Calculations on Y3ScIn4O12 in Pm with HSE06 yield an average distance from the In site to its 6 nearest neighbors of 2.165 Å.
With r2SCAN, we obtain for InSc4SeS2 in P2/m an average distance from the In site to its 6 nearest neighbors of 2.835 Å.
Calculations on Ti2HfInN4 in P2/m with r2SCAN yield an average distance from the In site to its 6 nearest neighbors of 2.261 Å.
Calculations on In3Te2S2 in C2/m with r2SCAN yield an average distance from the In site to its 6 nearest neighbors of 2.863 Å.